DFT results

[rVV10] Pt3S4Se2 [No. 164], +3% biaxial strain in the (0001) plane: energy relative to the unstrained structure = 19.16 meV/atom, mean biaxial stress (tension positive) = 5.093 GPa